With r2SCAN ΔSCF on r2SCAN+rVV10 geometries, we obtain for a surface Ni atom (bonded to 4 Si, and to C and In of the adsorbate; 0.4 Å above the adsorbate-free surface's top heavy atom) beside intact adsorbed InMe3 on bare (010) surface of NiSi (space group Pnma, b < a and b < c) (coverage = 0.89/nm2) (remark: its lab check passed, but had no case like this; the thin slab distorts; the surface is metastable, as it has a lower form; partly dissociated, with a bond stretched by over 18%; at best metastable, as a reacted form is lower) a Ni 2p3/2 chemical shift referenced to the substrate's own Ni 2p3/2 line of -0.55 eV, a Ni 2p3/2 XPS shift due to initial-state effects, measured from the substrate's own peak of -0.50 eV and a relaxation contribution to the Ni 2p3/2 chemical shift with respect to the substrate peak of -0.05 eV.